DFT results

Calculations on PbSiGe2 (P3m1) (-2.4% uniaxial strain along [1-100]) with PBEsol yield a unit-cell edge length a of 4.098 Å, a c of 13.90 Å, a density of 6.151 g/cc, a mean NN distance of 2.480 Å, a min. Si–1NN distance of 2.350 Å and a longest Si bond length in the first coordination shell of 2.685 Å.
Calculations on ZrSn3S4Se4 (P3m1) ((0001) in-plane biaxial strain of +2.4%, no out-of-plane cell relaxation) with optB86b-vdW yield a hole effective mass (harmonic mean over directions) of 0.278 m₀.
With PBE, we obtain for B6N5P (Cm) (ε_biax = -1.2% in the (001) plane) a unit-cell edge length a of 9.902 Å, a b lattice parameter of 2.633 Å, a c of 6.470 Å, a density of 3.398 g/cc, a mean NN distance of 1.596 Å and a min. P–1NN distance of 1.792 Å.
Calculations on Hf3Ti5N8 (P4mm) with r2SCAN (remark: doubtful: it includes the strain energy of another functional's geometry) yield a ΔE relative to the Pmmm configuration of -3.979 meV/atom.
Calculations on Sr2ZrSnO6 (P4/m) ((001) in-plane biaxial strain of +2%, no out-of-plane cell relaxation) with PBE yield a hole effective mass (harmonic mean over directions) of 1.196 m₀.
Calculations on In2AsSb (P-4m2) with revPBE yield a bulk modulus K of 39 GPa.
Calculations on AuScI4 (C2/m) with PBE+D3(BJ) yield an average volume per atom of 34.8 Å3/atom.
With PBE, we obtain for Eu2SrPBi (P4/mmm) (in the unit cell of Ba2SrPBi) (remark: doubtful) a density of states within about 0.2 eV of the Fermi energy of 0.726 states/eV per atom and a spin polarization near the Fermi level of 91.27 %.
With PBE, we obtain for Mn2CoAgSb2 (R3m) (-1% [11-20] uniaxial strain) an average volume per atom of 19.1 Å3/atom.
With PBE, we obtain for Ni3CuAl4 (R-3m) ((0001) in-plane biaxial strain of +2%, no out-of-plane cell relaxation) a density of states within about 0.2 eV of the Fermi energy of 0.348 states/eV per atom.
Calculations on NiAs-type chromium(II) telluride with LDA yield a total magnetic moment per atom of 1.66 μB/atom. Experiment gives CrTe (P63/mmc) a saturation moment per atom of 1.23 μB (B8_1 (NiAs type), given as 2S).
Calculations on Ba2SrZr3O9 (P4/mmm) with rigid-ion Morse (force field) (remark: without LO-TO splitting) yield a maximum zone-center phonon frequency (no LO-TO splitting) of 880 1/cm.